{"formula": "Zn-doped Σ19 (116)[1-10] symmetric tilt grain boundary in bcc Mo", "case": "solute concentration at the boundary of 1 atom/0.61 nm²", "xc": "DFT-PBEsol", "remark": "the same calculation in r2SCAN missed its lab check", "segregation energy at the most stable site, relative to a substitutional site in bulk Mo (negative = favorable segregation) [eV]": -0.96}